{"compound": "CuAuGa2Te4", "space_group": "#7", "system": "temperature: 600, bands: hse06, carriers: holes, doping: 19", "method": "strained cells' stresses (r2SCAN)", "longitudinal modulus, as AMSET was given it [GPa]": 86}
{"compound": "CuCrO2", "space_group": "#166", "system": "temperature: 300", "method": "Boltzmann equation in the hybrid HSE06", "mean width of the phonons, as a share of their frequency, at 300 K by the Boltzmann equation in HSE06 [%]": 0.60, "share of the lattice thermal conductivity that is tunnelling between modes at 300 K by the Boltzmann equation in HSE06 [%]": 0.20}